Calculated properties

Compound; System; Theory; Remark; Result
bare Si(100), with buckled dimers (p(2×2)); "surface Si atom (bonded to 3 Si, and to Si of the adsorbate; 0.2 Å below the adsorbate-free surface's top heavy atom) beside the adsorbed product of the step SiMe3(NMe2) → SiMe3* + NMe2*, coverage 0.85 per nm²"; PBEsol ΔSCF on r2SCAN+rVV10 geometries; "its lab check passed, but had no case like this; the product may have lower forms"; "Si 2p3/2 BE (vs. E_vac of the adsorbate-free surface, one-point calibration to experiment) 104.28 eV; binding energy offset of the silicon 2p3/2 photoemission peak from the substrate's own peak -0.06 eV"
dehydrated amorphous SiO2 with strained, exposed Si sites and 1.4 free OH/nm²; "Si atom (in C3H9Si; bonded to 3 C, and to O of the surface) of the adsorbed product of the step O-H* + SiMe3(NMe2) → O-SiMe3* + HNMe2, adsorption density 0.69 nm⁻²"; PBEsol ΔSCF on r2SCAN+rVV10 geometries; "its lab check passed, but had no case like this; one small patch, and a learned potential made the glass; the surface is metastable, as it has a lower form; the product may have lower forms"; "Si 2p3/2 BE (vs. E_vac of the adsorbate-free surface, one-point calibration to experiment) 106.27 eV; binding energy offset of the silicon 2p3/2 photoemission peak from the substrate's own peak -2.30 eV"
bare RuAl(110) surface; Si atom (bonded to C and 3 Cl) of intact adsorbed SiMeCl3, adsorption density 1.00 nm⁻²; RPBE ΔSCF on r2SCAN+rVV10 geometries; "its lab check passed, but had no case like this; at best metastable, as a reacted form is lower"; Si 2p3/2 binding energy (referenced to the Fermi level, calibrated to one measured line) 102.75 eV
hydroxylated α-Al2O3(0001), with 15.3 bridging OH per nm²; Si atom (bonded to 2 Cl, and to O of the surface) of intact adsorbed SiCl2, coverage 0.73 per nm²; r2SCAN ΔSCF on r2SCAN+rVV10 geometries; its lab check passed, but had no case like this; Si 2p3/2 BE (vs. E_vac of the adsorbate-free surface, one-point calibration to experiment) 105.86 eV